Calculated properties

r2SCAN meta-GGA gives monoclinic Cu2Ti3O7 [P21/c, #14] an enthalpy of formation of -2.56 eV per atom.
r2SCAN meta-GGA predicts that cubic Lu2AgZn [Fm-3m, #225] has a volume per atom of 21.5 A^3/atom.